Calculated properties

## Hf0.5Zr0.5O2:C (Pca2₁, C on 6.25% of cation sites), stress-free, Hf15Zr15C2O64 SQS supercell, one configuration
HSE06 hybrid DFT results
remark: not checked against measurements
theoretical energy band gap (counting any defect levels): 5.44 eV

## polar orthorhombic (Pca21) Hf0.5Zr0.5O2 with Y on 6.25% of the cation sites and compensating vacancies on 1.56% of the O sites, epitaxially strained to the (111) plane of the polar phase at 0% biaxial strain, in its own lowest-energy orientation, single Hf15Zr15Y2O63 SQS
DFT-LDA results
remark: not checked against measurements
theoretical energy band gap (counting any defect levels): 3.35 eV

## rutile cell of 8 TiO2 formula units in which hafnium replaces 1 of the titanium atoms, monoclinic Cm structure, constrained to the MoO2 lattice in the (110) film plane
HSE06 on r2SCAN+rVV10 geometries results
remark: not checked against measurements; for one orientation of the dopants
theoretical energy band gap: 3.70 eV

## Hf0.5Zr0.5O2 (polar orthorhombic, No. 29) doped with Y on 6.25% of cation sites and F on 3.12% of anion sites, stress-free, Hf15Zr15Y2O62F2 SQS supercell, one configuration
HSE06 hybrid DFT results
remark: not checked against measurements
theoretical energy band gap (counting any defect levels): 5.74 eV

## calcium and zirconium co-doped zinc blende AlN, 8.33 at.% Ca and 8.33 at.% Zr on the cation sublattice, stress-free, Al40Ca4Zr4N48 SQS supercell, one configuration
DFT-LDA results
remark: the same calculation in HSE06 missed its lab check
theoretical energy band gap (counting any defect levels): 1.91 eV

## perovskite-phase SrTiO3 with Ta occupying 1 of the Ti sites and N occupying 1 of the O sites in 8 formula units, lowest-energy config. found, stress σ = 0, s.g. P1
HSE06 on r2SCAN+rVV10 geometries results
remark: not checked against measurements
theoretical energy band gap: 3.05 eV

## iridium(III) fluoride (#167)
r2SCAN+rVV10//rev-vdW-DF2 results
remark: on a k-mesh that can miss the band edges
theoretical energy band gap: 1.64 eV

## wurtzite ZnO with 8.33% of the anions replaced by Se, Zn48O44Se4 periodic cell, no epitaxial constraint, relaxed lattice
HSE06 hybrid DFT results
remark: this method missed its lab check
theoretical energy band gap (counting any defect levels): 2.24 eV